V2CrTi [P4/mmm] by HSE06 hybrid DFT => elastic stiffness coefficient c44 -16.48 GPa
Ba4Pd4Li3AuZn4 [R3m] by PET-OMat-S (machine-learned potential) => elastic stiffness coefficient c44 9.38 GPa, Poisson's ratio from the Hill-averaged bulk and shear moduli 0.334, polycrystalline longitudinal sound velocity 3.053 km s⁻¹, transverse wave speed c_T in a polycrystalline solid 1.526 km s⁻¹, elastic-constant Debye temperature T_D 173.8 K
GaSc3N3As [P3m1], lattice parameters set to GaIn3N3As values by r2SCAN meta-GGA => elastic stiffness coefficient c44 4.78 GPa, Poisson's ratio from the Hill-averaged bulk and shear moduli 0.410
Ga3B2P2Sb3 [I-4m2] by SevenNet-l3i5 (machine-learned potential) (remark: doubtful: it relaxed to a cell whose proportions differ from the given one's by over 8%) => elastic stiffness coefficient c44 34.83 GPa, Poisson's ratio from the Hill-averaged bulk and shear moduli 0.276, empirically estimated Vickers hardness 3.968 GPa, polycrystalline longitudinal sound velocity 4.004 km s⁻¹, transverse wave speed c_T in a polycrystalline solid 2.229 km s⁻¹, elastic-constant Debye temperature T_D 269.3 K
Co5Al3 [P3m1] by PET-OMat-S (machine-learned potential) => elastic stiffness coefficient c44 60.73 GPa, Poisson's ratio from the Hill-averaged bulk and shear moduli 0.303, polycrystalline longitudinal sound velocity 5.990 km s⁻¹, transverse wave speed c_T in a polycrystalline solid 3.184 km s⁻¹, elastic-constant Debye temperature T_D 460.1 K
MnTe [P63/mmc] by CHGNet 0.3.0 (machine-learned potential) (remark: not the ground state) => elastic stiffness coefficient c44 42.46 GPa, Poisson's ratio from the Hill-averaged bulk and shear moduli 0.340, polycrystalline longitudinal sound velocity 3.596 km s⁻¹, transverse wave speed c_T in a polycrystalline solid 1.772 km s⁻¹, elastic-constant Debye temperature T_D 209.2 K; vs experiment: MnTe (hexagonal, P63/mmc): longitudinal speed of sound 3.42 km/s (82 K, in 40 kOe magnetic field), transverse speed of sound 1.83 km/s (81 K, in 40 kOe magnetic field), Debye temperature 160 K
Ta5VSi4 [P4/m] by PET-OMat-S (machine-learned potential) => elastic stiffness coefficient c44 137.9 GPa, Poisson's ratio from the Hill-averaged bulk and shear moduli 0.261, polycrystalline longitudinal sound velocity 5.560 km s⁻¹, transverse wave speed c_T in a polycrystalline solid 3.164 km s⁻¹, elastic-constant Debye temperature T_D 420.2 K
MgNbNi2 [Fm-3m] by HSE06 hybrid DFT => elastic stiffness coefficient c44 62.60 GPa, Poisson's ratio from the Hill-averaged bulk and shear moduli 0.353, polycrystalline longitudinal sound velocity 5.666 km s⁻¹, transverse wave speed c_T in a polycrystalline solid 2.697 km s⁻¹, elastic-constant Debye temperature T_D 376.5 K
HfZr4N5 [I4/mmm] by PET-MAD-S 1.6 (machine-learned potential) => elastic stiffness coefficient c44 97.92 GPa, Poisson's ratio from the Hill-averaged bulk and shear moduli 0.241, polycrystalline longitudinal sound velocity 6.769 km s⁻¹, transverse wave speed c_T in a polycrystalline solid 3.952 km s⁻¹, elastic-constant Debye temperature T_D 569.1 K
ordered Cs0.5K2.5As [P3m1], lattice parameters set to CsK5P2 values by PET-OMAD-S (machine-learned potential) => elastic stiffness coefficient c44 6.55 GPa, Poisson's ratio from the Hill-averaged bulk and shear moduli 0.290, polycrystalline longitudinal sound velocity 3.161 km s⁻¹, transverse wave speed c_T in a polycrystalline solid 1.718 km s⁻¹, elastic-constant Debye temperature T_D 173.3 K
LaOsSbO6 [P312] by CHGNet 0.3.0 (machine-learned potential) => elastic stiffness coefficient c44 27.86 GPa, Poisson's ratio from the Hill-averaged bulk and shear moduli 0.379, polycrystalline longitudinal sound velocity 4.215 km s⁻¹, transverse wave speed c_T in a polycrystalline solid 1.858 km s⁻¹, elastic-constant Debye temperature T_D 257.6 K
AgCa2GaTe4 [I-42m] by MACE-MPA-0 (machine-learned potential) => elastic stiffness coefficient c44 5.73 GPa, Poisson's ratio from the Hill-averaged bulk and shear moduli 0.409, polycrystalline longitudinal sound velocity 3.034 km s⁻¹, transverse wave speed c_T in a polycrystalline solid 1.191 km s⁻¹, elastic-constant Debye temperature T_D 118.9 K
Au5CoNi2 [I4/mmm] by PET-OMat-S (machine-learned potential) => elastic stiffness coefficient c44 57.45 GPa, Poisson's ratio from the Hill-averaged bulk and shear moduli 0.396, polycrystalline longitudinal sound velocity 3.478 km s⁻¹, transverse wave speed c_T in a polycrystalline solid 1.446 km s⁻¹, elastic-constant Debye temperature T_D 195.7 K
CrCu7 [Fm-3m] by DFT (PBEsol) => elastic stiffness coefficient c44 84.72 GPa, largest single-site spin moment (m_max) 3.253 μB, Poisson's ratio from the Hill-averaged bulk and shear moduli 0.352, polycrystalline longitudinal sound velocity 5.082 km s⁻¹, transverse wave speed c_T in a polycrystalline solid 2.430 km s⁻¹, elastic-constant Debye temperature T_D 358.2 K
RhCo3C [Pm-3m], lattice parameters set to RhCo3N values by DFT (PBEsol) => elastic stiffness coefficient c44 71.60 GPa, largest single-site spin moment (m_max) 1.262 μB, Poisson's ratio from the Hill-averaged bulk and shear moduli 0.312, polycrystalline longitudinal sound velocity 5.905 km s⁻¹, transverse wave speed c_T in a polycrystalline solid 3.088 km s⁻¹, elastic-constant Debye temperature T_D 471.6 K
CoNiCu [P4/nmm] by MACE-MPA-0 (machine-learned potential) => elastic stiffness coefficient c44 119.1 GPa, Poisson's ratio from the Hill-averaged bulk and shear moduli 0.294, polycrystalline longitudinal sound velocity 5.872 km s⁻¹, transverse wave speed c_T in a polycrystalline solid 3.169 km s⁻¹, elastic-constant Debye temperature T_D 469.7 K